Simulation summary

a-SiO2 slab with 4.1 surface OH per nm², reaction O-H* + SiMe2(tBu)(NMe2) → O-SiMe2(tBu)* + HNMe2 (SiMe2(tBu)(NMe2) = (tert-butyl)(dimethylamino)dimethylsilane), 1.45 nm² supercell by HSE06-D3(BJ)//r²SCAN+rVV10 (remark: r2SCAN+rVV10 missed its lab check on barriers; a lower path may exist; one patch of a glass that a learned potential made; the slab has a lower form) => surface reaction barrier starting from the adsorbed state 0.81 eV, ETS relative to the separated reactants -0.33 eV
aluminum adatom on tungsten (110) by RPBE (remark: the same calculation in r2SCAN+rVV10 missed its lab check on barriers) => hopping barrier along the easiest diffusion direction 0.525 eV
β-brass (CuZn) (space group Pm-3m) by rev-vdW-DF2 (remark: has imaginary modes) => d_min(Cu-Cu) 2.947 angstrom, shortest Cu-Zn interatomic distance 2.552 angstrom, d_min(Zn-Zn) 2.947 angstrom
Al0.75Sc0.25N in the NaCl (B1) structure containing 4.17% lanthanum on the metal sites, 0 GPa, Al34Sc12La2N48 quasirandom supercell, single configuration by r²SCAN+rVV10 => effective CN of N 5.4, mean bond distance of N to its bonded neighbours 2.087 angstrom
beta-Si3N4, substitutional arsenic on the silicon site (As(Si)), charge 0, spin 1/2, about Cs symmetry, nucleus: N with 2 Si at 1.75 Å and 1 As at 1.85 Å, 1.85 Å from the atom with the most spin by HSE06 (remark: this charge is never the stable one) => ¹⁴N HFC principal value Aii (lowest in magnitude) 6.63 MHz, nitrogen-14 hyperfine interaction tensor eigenvalue with the middle absolute value 6.89 MHz, ¹⁴N hyperfine A-tensor eigenvalue with the largest absolute value 11.4 MHz, core spin-polarisation contribution to the ¹⁴N Fermi contact term -1.02 MHz
CCCHCCF2/θ-CuAl2(001) (Al-terminated) by rev-vdW-DF2 => shortest adsorbate-to-substrate C–Al bond distance 1.97 angstrom, shortest adsorbate-to-substrate C–Cu bond distance 2.09 angstrom, longest C-C bond length in the adsorbate 1.50 angstrom, C–H bond length in the adsorbate 1.10 angstrom, d_max(C-F) within the adsorbate 1.41 angstrom
aqueous reaction SiF3-OH + H3O⁺ (acid hydrolysis of the Si-O bond), explicit solvation by 3 further H2O, 1 mol dm⁻³ etchant, by an associative mechanism by ωB97M-V/C-PCM//B3LYP-D4 (remark: this method missed its lab check; the change with temperature is unreliable; probably too high, as the hydronium must stay beside the bond) => log₁₀(k_TST/s⁻¹) per bond (80 °C, [etchant] = 1 M) -1.9, log₁₀(k_TST/s⁻¹) per bond (160 °C, [etchant] = 1 M) -1.3
reaction Ir(Me-amd)* + H* → Ir* + HMe-amd* on Si-terminated IrSi(011) (axes b < a < c), HMe-amd: N,N'-dimethylacetamidine, Me-amd: N,N'-dimethylacetamidinate by optB88-vdW//rev-vdW-DF2 (remark: the same calculation in rev-vdW-DF2 missed its lab check; the saddle is only one stage's, and another may be higher; a lower minimum lies just before the saddle; DFT didn't follow the whole path) => Ea relative to separately adsorbed reactants 1.00 eV
Rh (space group Fm-3m), interstitial O, most stable site, O next to 4 Rh, O taken from H2O with release of H2 by r2SCAN (remark: this method missed its lab check on heats of solution) => solution energy E_sol excluding zero-point energy 3.53 eV, E_sol (with ZPE) 3.33 eV
atomic O adsorbed on Ru(0001) precovered with 1.3 dmbd per nm², 1.59 nm² cell, dmbd: 2,3-dimethylbutadiene by RPBE//rev-vdW-DF2 (remark: the same calculation in rev-vdW-DF2 missed its lab check on clean surfaces) => ΔE_form (ref. H2O(g) and H2(g)) -0.25 eV
reaction MoOCl4(g) + 5/2 Si2H6(g) → MoSi2(s) + 2 SiCl2(g) + SiO(g) + 15/2 H2(g) by CCSD(T) with measured sublimation enthalpies and rev-vdW-DF2's formation energy of the solid => heat of reaction at 298 K (ΔH) -2.07 eV
cubic MgO (space group Fm-3m), boron at an interstitial site (B(i)) by r2SCAN (remark: the spin is unsure; a lower state may be missing) => number of unpaired electrons per defect of charge +3 0.0, number of unpaired electrons per defect of charge 0 1, number of unpaired electrons per defect of charge -1 2, m_loc(B), q = 0, PAW-sphere projection 0.30 Bohr magnetons, m_loc(B), q = -1, PAW-sphere projection 0.56 Bohr magnetons
H3PO4-assisted hydrolysis of the Si–O bond in Si(OSiH3)2(CH3)-OSiH3 (a low-k organosilicate cluster model) in aqueous solution, explicit solvation by 3 further H2O, 1 mol dm⁻³ etchant, by an associative mechanism by LC-ωPBE-D3(BJ)/SMD//B3LYP-D4 (remark: this method missed its lab check; the change with temperature is unreliable) => log₁₀(k_TST/s⁻¹) per bond (80 °C, [etchant] = 1 M) -3.9, log₁₀(k_TST/s⁻¹) per bond (160 °C, [etchant] = 1 M) -2.8
transition state of the gas-phase silylation SiH2Cl2 + SiH2Cl2 → SiHCl2SiHCl2 + H2, singlet reaction channel by ωB97X-D3(BJ) => Si-H distance (shorter breaking bond) 1.64 Å, Si-H Mayer bond order (shorter breaking bond) 0.53, Si-H distance (longer breaking bond) 1.82 Å, Si-H Mayer bond order (longer breaking bond) 0.28, forming Si–Si bond length 2.59 angstrom, Si-Si Mayer bond order (forming bond) 0.51
gaseous HfF2(OH)2⁺, doublet, cation of: difluorodihydroxohafnium by ωB97X-D3(BJ) => distance from central Hf to ligand F 1.872 angstrom, distance from central Hf to ligand O 2.003 angstrom, F-Hf-F bond angle 117 °, smallest angle subtended at hafnium by its fluorine and oxygen neighbours 113 °, largest F–Hf–O bond angle 118 °, O-Hf-O bond angle 70 °
clean α-Al2O3(0001), surface O atom (bonded to 5 Al; 2.1 Å below the adsorbate-free surface's top heavy atom; one of 3 alike) beside reacted SiCl4 (split into Cl3Si (on Al and O) and Cl (on Al)), surface coverage 0.73 nm⁻² by r²SCAN ΔSCF on r²SCAN+rVV10 geometries (remark: its lab check passed, but had no case like this; other products may be lower) => O 1s BE (vs. E_vac of the adsorbate-free surface, one-point calibration to experiment) 535.94 eV, O 1s core-level shift with respect to the substrate line 0.60 eV, initial-state component of the O 1s binding energy shift with respect to the substrate line 0.66 eV, O 1s XPS shift due to final-state effects, measured from the substrate's own peak -0.06 eV
cubic Ag (space group Fm-3m), bound vacancy–oxygen pair, O adjacent to 4 Ag by PBEsol on rescaled r²SCAN geometries (remark: not checked against measurements) => Eb of interstitial O to the vacancy (no ZPE, Eb > 0 for attraction) 0.66 eV, vacancy trap binding energy for the oxygen interstitial (attraction positive, r2SCAN ZPVE included) 0.68 eV
single H trapped at an O vacancy in amorphous Ga–Zn–O with an Ga:Zn cation ratio of 1:1, H bound to Ga/Zn at 1.73/1.84 Å, q = 0, no O closer to H than the one at 2.63 Å by r2SCAN (remark: a learned potential made the glass) => net atomic charge of H from Bader analysis -0.44 e
one Pb atom on free-standing monolayer 1T-PtS2 with two S vacancies, one in each face and as close as they can be, at the transition state for passing through by r²SCAN+rVV10 => distance from the sheet's mid-plane 0.17 angstrom, atoms-in-molecules (AIM) charge on Pb 0.93 e, site-projected moment of Pb (Hirshfeld scheme) 0.01 Bohr magnetons, net spin magnetization 0 Bohr magnetons, nearest-neighbor Pb–Pt distance 2.57 angstrom, nearest-neighbor Pb–S distance 2.60 angstrom
amorphous In-Ga-Zn oxide (In:Ga:Zn = 5:1:6), Zn atom (bonded to 5 O; 3.53 Å from the defect) at interstitial H (charge -1; as a hydroxyl; nearest metals In at 2.5 Å, In at 2.6 Å, Zn at 2.6 Å, Zn at 2.7 Å and In at 2.9 Å) by r2SCAN (remark: such values missed their lab check; a learned potential made the glass; it may ionize in a larger cell; metals trap two of the electrons, and in HSE06 such forms are almost never as stable as charge +1; includes a lasting rearrangement of the glass) => zinc-67 quadrupolar coupling C_Q 15.3 MHz, ηQ 0.10
the reaction CHCHCHCHC* → CHCHCH* + CHC* on Al/Ni-terminated NiAl(110) by harmonic transition-state theory on RPBE//rev-vdW-DF2 => log10 of the forward rate constant in s⁻¹ at 200 °C -3.2, log10 of the forward rate constant in s⁻¹ at 300 °C -0.4, log10 of the forward rate constant in s⁻¹ at 400 °C 1.6, log10 of the backward rate constant in site⁻¹ s⁻¹ at 300 °C and unit coverages 7.5
gaseous SiCl2(SMe2) by PBE0-D3(BJ) => total dipole moment 5.20 D, highest occupied molecular orbital eigenvalue, ε_HOMO -6.41 eV, computed HOMO–LUMO gap 5.48 eV, E_ZPE 212.1 kJ mol⁻¹, S°_298 412 J/(mol K), harmonic wavenumber of the strongest infrared band 444 cm⁻¹
cubic GaP, phosphorus–gallium divacancy (Vac(P)–Vac(Ga)), charge +1, spin 1/2, about Cs symmetry, nucleus: Ga with 4 P at 2.34 to 2.41 Å, 5.77 Å from the atom with the most spin, mean of 2 alike by r²SCAN on HSE06 geometries (remark: the isotropic part lacks core polarization; in a test radical the isotropic part was over 25% off the all-electron value) => isotropic hyperfine parameter a(⁶⁹Ga) 41.8 MHz, dipolar hyperfine coupling T(⁶⁹Ga) (A∥ = A_iso + 2T) 5.59 MHz
reaction in water in which HF and H3O⁺ jointly split the Zr–N bond of a ZrF3-NHZr(OH)3 cluster mimicking an oxidized zirconium nitride surface, 3 extra explicit H2O, [preassociated etchant] = 1 M, via initial coordination of the entering group to the metal by ωB97M-V/SMD//B3LYP-D4 (remark: this method missed its lab check; the metal has fewer neighbors than in many solids, so may react far more easily than its film; the metal may hold too few waters; ωB97M-V's barriers on metals are below measured ones; forms with a further bridge, which can be much lower, were left out) => activation free energy at 25 °C (largest rise from the reactants or any earlier minimum) 62.9 kJ mol⁻¹, log10 of the per-bond transition state theory rate in s⁻¹ at 25 °C with 1 M preformed etchant complex 1.8
the reaction Ti(N(CH3)2)2Cl2* + AlCl3* → Ti(N(CH3)2)2Cl* + AlCl4* on Al-terminated γ-TiAl(110) by harmonic transition-state theory on optB88-vdW//rev-vdW-DF2 (remark: the same calculation in rev-vdW-DF2 missed its lab check on barriers; further bonds break past the saddle) => log₁₀(k1/s⁻¹), forward step, per site with θ = 1 for each adsorbed reactant, T = 200 °C 2.1, log₁₀(k1/s⁻¹), forward step, per site with θ = 1 for each adsorbed reactant, T = 300 °C 4.0, log₁₀(k1/s⁻¹), forward step, per site with θ = 1 for each adsorbed reactant, T = 400 °C 5.2, log10 of the backward rate constant in site⁻¹ s⁻¹ at 300 °C and unit coverages 7.0
Hf(NMe2)4 adsorbed on fluorinated monoclinic HfO2(-111), with 18.3 F per nm², coverage 0.76 per nm², intact by RPA+rSE@PBEsol//r²SCAN+rVV10 (remark: not checked against measurements; the surface is metastable, as it has a lower form; a bond of the surface opens) => adsorbate binding energy Eb (more negative = stronger binding) -2.59 eV
cubic Cu (space group Fm-3m), Li_Cu at the ESF on the (111) plane by r2SCAN (remark: this method missed its lab check) => change in fault energy per 1% of sites, estimated for a dilute random solid solution -1.2 mJ/m²
Σ97 (978)[11-2] symmetric tilt grain boundary in bcc Ta by r2SCAN (remark: may depend on the cell's size) => smallest Ta-Ta interatomic spacing 2.55 angstrom
In-Ga-Zn oxide (amorphous, 3:1:2 metal atomic ratio), H atom (of a hydroxyl; nearest O at 0.973 and 2.07 Å; its O has In at 2.13 Å (which has 5 O), In at 2.16 Å (6 O)) at interstitial H (charge +1; as a hydroxyl; nearest metals In at 2.6 Å, In at 2.7 Å, Ga at 2.9 Å, In at 3.0 Å and Ga at 3.1 Å) by LAK on r²SCAN geometries (remark: such values missed their lab check, which had only other elements; a learned potential made the glass) => ²H quadrupole coupling constant C_Q 0.271 MHz, ηQ 0.04
free-standing HfO2 slab (parent phase: polar orthorhombic Pca21, orientation: (001), cation layers: 6), polar axis c, 1×2 cell, with 2 × (OH⁻ added on the positive face and H⁺ added on the negative face), doped with 1 Nb for Hf and 1 N for O per 52 Å² cell, dopants in the outermost cation layer at the polarization's negative face by r²SCAN on r²SCAN+rVV10 geometries (remark: not checked against measurements) => solution energy (taking up monoclinic NbON and giving off monoclinic HfO2) -0.671 eV per Nb
a shorted capacitor of tetragonal (P4mm) PbTiO3 (001) between Rh(001) electrodes, 17 cation planes thick, ending in PbO, fcc Rh strained to fit the film, abrupt single-domain model by TASK on r²SCAN+rVV10 geometries (remark: not checked against measurements) => out-of-plane electric field in the film (negative when opposite to the polarization) -1.0 MV/cm
zincblende SiC, substitutional hafnium on the carbon site (Hf(C)), q = +2, Hf relaxed into a vacancy–Hf_i-like complex, phonon–electron scattering omitted, n_def = 1 × 10^20 cm^-3 by r²SCAN + T-matrix and Boltzmann transport (remark: this method missed its lab check on dopants that give free carriers; the defect's scattering is probably a little low; may not be converged in the phonon mesh) => LTC at 300 K with the defect modelled solely by changes in interatomic force constants 199 W/(m·K)